Simulation summary

formula & symmetry & theory & result \\
\hline
Sc₂Ti₃B₄N₃ & P3̄m1, trigonal & PBE & compression modulus 238 GPa \\
KRh₆Ge₄ & P6̄m2, hexagonal & r²SCAN & E_f -0.48 eV per atom \\